Q: What does r²SCAN give for LaYNi2Si4 (Amm2)?
A: The maximum ρλ over the transport axes is 23.8 ×10⁻¹⁶ Ω m².

Task: estimate the r²SCAN result for Mg2Rh3Ga (P-3m1).
Answer: maximum ρλ over the transport axes 11.9 ×10⁻¹⁶ Ω m²

Task: estimate the r2SCAN+rVV10 result for Rb2NaZnBi2 (Ibam).
Answer: maximum ρλ over the transport axes 258 ×10⁻¹⁶ Ω m² and charge-current spin polarization Pj -20 %

Task: estimate the r²SCAN result for Y3Fe7Al2 (R-3m).
Answer: maximum ρλ over the transport axes 20.3 ×10⁻¹⁶ Ω m² and charge-current spin polarization Pj 61 %

Q: What does r²SCAN give for Pd12Cu6Sb (R-3)?
A: The maximum ρλ over the transport axes is 16.3 ×10⁻¹⁶ Ω m².

Q: What does r²SCAN give for GdCrB4 (Pbam)?
A: The maximum ρλ over the transport axes is 209 ×10⁻¹⁶ Ω m².

Task: estimate the r²SCAN result for Ta2Fe3Rh (P6_3/mmc).
Answer: maximum ρλ over the transport axes 25.1 ×10⁻¹⁶ Ω m²

Q: What does r2SCAN+rVV10 give for La2YZnTe5 (Cmc2_1)?
A: The maximum ρλ over the transport axes is 266 ×10⁻¹⁶ Ω m².

Q: What does r²SCAN give for Sc3ZrZn2 (P4/mmm)?
A: The maximum ρλ over the transport axes is 26.0 ×10⁻¹⁶ Ω m².

Task: estimate the r²SCAN result for LiPd5Tl2 (I4/mmm).
Answer: maximum ρλ over the transport axes 16.5 ×10⁻¹⁶ Ω m²

Q: What does r²SCAN give for Zr2FeGa8 (P4/mmm)?
A: The maximum ρλ over the transport axes is 17.5 ×10⁻¹⁶ Ω m².

Task: estimate the r²SCAN result for RhPdAl2 (P4/mmm).
Answer: maximum ρλ over the transport axes 17.5 ×10⁻¹⁶ Ω m²